DFT results

- Mg2HfO4 (C2/m): GGA-PBEsol cell volume per atom 12.8 Å³ per atom